First-principles data

Task: estimate the PBEsol result for MnFeCo2Pd6 [P21/m, monoclinic].
Answer: density of states within about 0.4 eV of the Fermi level 0.913 states/eV per atom, spin polarisation near the Fermi level -54.46 % and largest spin moment on one atom 3.825 μB

Q: What does LDA give for SbSeBr (antimony selenide bromide) [P3m1, trigonal] (P3m1 order with 25% unlike pairs)?
A: The density of states within about 0.4 eV of the Fermi level is 0.384 states/eV per atom.

Task: estimate the MVS result for BaMoWO6 [P312].
Answer: density of states within about 0.4 eV of the Fermi level 0.291 states/eV per atom, spin polarisation near the Fermi level 99.85 % and largest spin moment on one atom 1.614 μB

Task: estimate the WC result for LuNbSe4 [C2/c, monoclinic].
Answer: density of states within about 0.4 eV of the Fermi level 0.142 states/eV per atom

Q: What does PBEsol give for VNiSb [Pnma, orthorhombic] (on the lattice of VNiAs)?
A: The density of states within about 0.4 eV of the Fermi level is 0.852 states/eV per atom.

Q: What does r²SCAN+D3(BJ) give for Ta2WVS8 [Imm2, orthorhombic]?
A: The density of states within about 0.4 eV of the Fermi level is 0.515 states/eV per atom.

Q: What does r²SCAN give for TaCrW [P-4m2, tetragonal]?
A: The density of states within about 0.4 eV of the Fermi level is 0.845 states/eV per atom.

Q: What does r²SCAN give for NbMn2Ga [Fm-3m, cubic] (spins alternating (001) planes)?
A: The density of states within about 0.4 eV of the Fermi level is 0.921 states/eV per atom, the largest spin moment on one atom is 3.022 μB and the energy relative to the ferromagnetic start is 278.8 meV per Mn atom.

Q: What does HSE06 give for Sc2FeZn4Ge2 [I4/mmm, tetragonal] (spins ferromagnetic)?
A: The density of states within about 0.4 eV of the Fermi level is 0.283 states/eV per atom, the spin polarisation near the Fermi level is -15.32 % and the largest spin moment on one atom is 2.808 μB.

Q: What does PBEsol give for CsUTiTe5 [Pmma, orthorhombic] (+0.8% biaxial strain in the (001) plane)?
A: The density of states within about 0.4 eV of the Fermi level is 0.915 states/eV per atom, the spin polarisation near the Fermi level is 61.09 %, the largest spin moment on one atom is 1.712 μB and the mean in-plane stress, positive in tension is 0.512 GPa.

Q: What does TASK give for MnGa [I-4m2, tetragonal] (remark: not the ground state)?
A: The density of states within about 0.4 eV of the Fermi level is 0.482 states/eV per atom and the largest spin moment on one atom is 3.617 μB.

Task: estimate the vdW-DF2 result for MnAg6Pt2 [Immm, orthorhombic] (spins ferromagnetic).
Answer: density of states within about 0.4 eV of the Fermi level 0.355 states/eV per atom, spin polarisation near the Fermi level -19.88 % and largest spin moment on one atom 3.873 μB